AlNb3 (Pm-3n), unsupported Ø 0.42 nm nanowire with [100] axial orientation, made, 4-atom AlNb3 repeat unit / DFT-r2SCAN (remark: not checked against measurements) / formation energy per atom relative to the parent bulk crystal at 0 K 2.756 eV per atom / excess energy normalized by the nominal surface area at 0 K 2.60 J/m²
SiTa2 (I4/mcm), unsupported Ø 0.49 nm nanowire with [001] axial orientation, made, 6-atom Ta4Si2 repeat unit / RPBE on rescaled r2SCAN geometries (remark: not checked against measurements; run without spin, though it may be magnetic) / formation energy per atom relative to the parent bulk crystal at 0 K 2.237 eV per atom / excess energy normalized by the nominal surface area at 0 K 2.70 J/m²
NbSi2 (P6222), unsupported (0001) film with a thickness of 1.76 nm, made, 8-atomic-layer-thick film / PBEsol on rescaled r2SCAN geometries (remark: not checked against measurements) / formation energy per atom relative to the parent bulk crystal at 0 K 0.259 eV per atom / excess energy normalized by the nominal surface area at 0 K 2.51 J/m²
Rh (Fm-3m), unsupported (110) film with a thickness of 2.96 nm, made, 22-atomic-layer-thick film / DFT-r2SCAN (remark: not checked against measurements; magnetic here, unlike the bulk, perhaps spuriously) / formation energy per atom relative to the parent bulk crystal at 0 K 0.150 eV per atom / excess energy normalized by the nominal surface area at 0 K 2.58 J/m²
OsSi (Pm-3m), unsupported (100) film with a thickness of 1.91 nm, made, 13 atomic planes, top and bottom surfaces terminated by silicon / PBEsol on rescaled r2SCAN geometries (remark: not checked against measurements) / per-atom excess energy E_exc vs. bulk (0 K, extra atoms vs. diamond Si) 0.181 eV per atom / surface energy per nominal area at 0 K (excess atoms referenced to diamond-cubic Si) 2.19 J/m²
Ru2Si (Pnma), free-standing 0.87 nm diameter [100] nanowire, 24 atoms per repeat, as Ru16Si8 / RPBE on rescaled r2SCAN geometries (remark: not checked against measurements; partly reconstructed from the ideal cut) / formation energy per atom relative to the parent bulk crystal at 0 K 0.845 eV per atom / excess energy normalized by the nominal surface area at 0 K 2.21 J/m²
Ti (P63/mmc), free-standing 0.78 nm diameter [10-10] nanowire, 14 atoms per repeat / RPBE on rescaled r2SCAN geometries (remark: not checked against measurements; partly reconstructed from the ideal cut) / formation energy per atom relative to the parent bulk crystal at 0 K 0.985 eV per atom / excess energy normalized by the nominal surface area at 0 K 1.74 J/m²
CTa (Fm-3m), unsupported Ø 0.62 nm nanowire with [100] axial orientation, made, 12-atom Ta6C6 repeat unit / RPBE on rescaled r2SCAN geometries (remark: not checked against measurements) / formation energy per atom relative to the parent bulk crystal at 0 K 0.947 eV per atom / excess energy normalized by the nominal surface area at 0 K 2.07 J/m²
PtSi (Pnma), free-standing 0.95 nm diameter [001] nanowire, 28 atoms per repeat, as Pt14Si14 / PBEsol on rescaled r2SCAN geometries (remark: not checked against measurements; partly reconstructed from the ideal cut) / formation energy per atom relative to the parent bulk crystal at 0 K 0.737 eV per atom / excess energy normalized by the nominal surface area at 0 K 1.87 J/m²
Al2Au (Fm-3m), unsupported (111) film with a thickness of 1.73 nm, made, 15-atomic-layer slab, Al-terminated on both sides, unrelaxed spacing of 0.87 Å to the subsurface Au layer / DFT-r2SCAN (remark: not checked against measurements) / formation energy per atom relative to the parent bulk crystal at 0 K 0.158 eV per atom / excess energy normalized by the nominal surface area at 0 K 1.21 J/m²
RhSi (Pnma), unsupported (010) film with a thickness of 0.46 nm, made, 3-atomic-layer-thick film / RPBE on rescaled r2SCAN geometries (remark: not checked against measurements) / formation energy per atom relative to the parent bulk crystal at 0 K 0.609 eV per atom / excess energy normalized by the nominal surface area at 0 K 1.62 J/m²
OsAl (Pm-3m), free-standing 1.95 nm thick (100) film, 13 atomic layers, both faces Al-terminated / RPBE on rescaled r2SCAN geometries (remark: not checked against measurements) / energy per atom relative to the bulk crystal at 0 K (excess atoms referenced to Al metal) 0.073 eV per atom / excess energy normalised by nominal surface area (T = 0 K, extra atoms referred to aluminum metal) 0.83 J/m²
Ni2Si (Pnma), unsupported Ø 0.64 nm nanowire with [100] axial orientation, made, 15-atom Ni10Si5 repeat unit / DFT-r2SCAN (remark: not checked against measurements; partly reconstructed from the ideal cut; magnetic here, unlike the bulk, perhaps spuriously) / formation energy per atom relative to the parent bulk crystal at 0 K 1.044 eV per atom / excess energy normalized by the nominal surface area at 0 K 2.52 J/m²
AlCo (Pm-3m), unsupported Ø 1.47 nm nanowire with [111] axial orientation, made, 74-atom Al37Co37 repeat unit / RPBE on rescaled PBEsol geometries (remark: not checked against measurements) / formation energy per atom relative to the parent bulk crystal at 0 K 0.434 eV per atom / excess energy normalized by the nominal surface area at 0 K 2.20 J/m²
AlSc (Pm-3m), unsupported Ø 1.26 nm nanowire with [111] axial orientation, made, 38-atom Al19Sc19 repeat unit / DFT-r2SCAN (remark: not checked against measurements; partly reconstructed from the ideal cut; magnetic here, unlike the bulk, perhaps spuriously) / formation energy per atom relative to the parent bulk crystal at 0 K 0.525 eV per atom / excess energy normalized by the nominal surface area at 0 K 1.38 J/m²
Re (P63/mmc), free-standing 0.48 nm diameter [10-10] nanowire, 6 atoms per repeat / DFT-r2SCAN (remark: not checked against measurements; magnetic here, unlike the bulk, perhaps spuriously) / formation energy per atom relative to the parent bulk crystal at 0 K 2.660 eV per atom / excess energy normalized by the nominal surface area at 0 K 3.51 J/m²